Computed values

titanium molybdenum germanide (TiMo2Ge6) (space group C222), arsenic-on-germanium substitution (next to 5 Ge, 2 Mo and 3 Ti), 1 in 24 by optB86b-vdW (remark: doubtful: it includes the strain energy of another functional's geometry) -> substitutional energy 0.19 eV
magnesium vanadium gallium oxide (MgVGaO4) (space group Imma), manganese-on-vanadium substitution, 1 in 4 by r2SCAN (remark: doubtful: the cells may differ in a second way, such as a distortion that only some of them made, so their differences needn't come from the stated change) -> substitutional energy 1.26 eV
Ca-Pd-Ag compound Ca2Pd2Ag (space group C2/m), cadmium-on-silver substitution, 1 in 6 by PET-OMat-S (machine-learned potential) -> substitutional energy -0.28 eV
tetragonal palladium sulfide, chlorine-on-sulfur substitution, 1 in 16 by r²SCAN+D3(BJ)-ATM -> substitutional energy 0.43 eV
YBiO3 (space group C2/c), Zr substituting for Bi, 1 in 8 by HSE06 -> substitutional energy -4.13 eV
francium vanadium bromide (Fr2VBr6) (space group Fm-3m), gallium-on-vanadium substitution, 1 in 4 by r2SCAN (remark: doubtful: the cells may be in different spin or electronic states, so their differences needn't come from the stated change) -> substitutional energy 1.22 eV
trirutile VTa2O6, platinum-on-tantalum substitution, 1 in 8 by HSE06 (remark: not the ground state) -> substitutional energy 7.60 eV
tantalum tungsten vanadium sulfide (Ta2WVS8) (space group P-6m2), bismuth-on-tantalum substitution, 1 in 6 by SevenNet-0 (machine-learned potential) (remark: doubtful: it includes the strain energy of another functional's geometry) -> substitutional energy 4.30 eV
Li-Ta-Co-Ga compound LiTaCoGa (space group F-43m), niobium-on-tantalum substitution, 1 in 8 by r2SCAN -> substitutional energy -0.14 eV
disilicon carbide (Si2C) (space group I4_1/amd), nitrogen-on-carbon substitution, 1 in 10 by r²SCAN+D3(BJ)-ATM -> substitutional energy 0.28 eV
Rh-Ni-Al compound RhNi3Al4 (space group P4/mmm), palladium-on-rhodium substitution, 1 in 4 by OFR2 (remark: doubtful: it includes the strain energy of another functional's geometry) -> substitutional energy 0.55 eV
Bi3AsS6 (space group Cmc21), Se substituting for S (next to 1 As and 3 Bi), 1 in 24 by PBEsol -> substitutional energy 0.08 eV
Ti-V compound TiV2 (space group Fd-3m), niobium-on-titanium substitution, 1 in 8 by PBEsol -> substitutional energy -0.50 eV
cesium platinum hydride (Cs3PtH5) (space group P4/mbm), silver-on-platinum substitution, 1 in 4 by HSE06 (remark: doubtful: it includes the strain energy of another functional's geometry) -> substitutional energy 3.43 eV
TaSiTe (space group P4/nmm), iodine-on-tellurium substitution, 1 in 8 by LDA (remark: doubtful: it includes the strain energy of another functional's geometry) -> substitutional energy 0.17 eV
IrP2 (space group P21/c), Ru substituting for Ir, 1 in 12 by r2SCAN -> substitutional energy 1.01 eV
VTe2H (space group R3m), titanium-on-vanadium substitution, 1 in 13 by LDA (remark: doubtful: it includes the strain energy of another functional's geometry) -> substitutional energy -0.78 eV
Zn2Si2As3Sb (space group C2), Ge substituting for Sb, 1 in 4 by PBEsol -> substitutional energy 0.48 eV
Fe-Co-Pt-Ni compound Fe7Co2PtNi4 (space group P2/m), palladium-on-cobalt substitution, 1 in 4 by r²SCAN+rVV10 (remark: doubtful: it includes the strain energy of another functional's geometry) -> substitutional energy 0.00 eV
Fe-Pt-Ni compound Fe4Pt4Ni5 (space group P-1), gallium-on-nickel substitution (next to 4 Fe and 8 Ni), 1 in 10 by PET-OMat-S (machine-learned potential) -> substitutional energy -0.45 eV
HfRuCo2B (space group P2/m), Ag substituting for Ru, 1 in 6 by PBEsol -> substitutional energy 2.07 eV
Hg3Cd5Se6Te2 (space group P1), bismuth-on-tellurium substitution (next to 2 Cd and 2 Hg), 1 in 4 by PET-OMat-S (machine-learned potential) -> substitutional energy 1.43 eV
Y2CI2 (space group R-3m), germanium-on-carbon substitution, 1 in 7 by mBEEF (remark: doubtful: it includes the strain energy of another functional's geometry) -> substitutional energy -0.51 eV
L1₂-ordered AgPt3, strontium-on-silver substitution, 1 in 8 by rMS-RPBEl (remark: doubtful: it includes the strain energy of another functional's geometry) -> substitutional energy -0.07 eV
Ge4SeTe3 (space group Pm), Sb substituting for Se, 1 in 4 by SCAN (remark: doubtful: it includes the strain energy of another functional's geometry) -> substitutional energy 0.93 eV
chalcopyrite zinc germanium arsenide, silicon-on-germanium substitution, 1 in 10 by HSE06 (remark: doubtful: it includes the strain energy of another functional's geometry) -> substitutional energy -0.17 eV
cadmium indium selenide (CdIn2Se4) (space group I4_1/amd), lead-on-indium substitution, 1 in 8 by HSE06 (remark: doubtful: it includes the strain energy of another functional's geometry) -> substitutional energy 1.36 eV
In7Te10 (space group R32), Fe substituting for In (site 1 of 3), 1 in 14 by r2SCAN -> substitutional energy 1.82 eV
Ta3In (space group Pm-3n), Mg substituting for In, 1 in 8 by PBEsol -> substitutional energy 0.94 eV
Zr2Hf3Se6Te4 (space group P3m1), vanadium-on-zirconium substitution (site 1 of 2), 1 in 6 by r2SCAN (remark: doubtful: it includes the strain energy of another functional's geometry) -> substitutional energy 2.24 eV
lanthanum copper selenide (LaCuSe2) (space group P2_1/c), phosphorus-on-selenium substitution (3-fold site), 1 in 16 by r²SCAN+D3(BJ) (remark: doubtful: it includes the strain energy of another functional's geometry) -> substitutional energy 1.65 eV
TiMoAlN (space group P63mc), V substituting for Mo, 1 in 8 by optB88-vdW (remark: doubtful: it includes the strain energy of another functional's geometry) -> substitutional energy -1.14 eV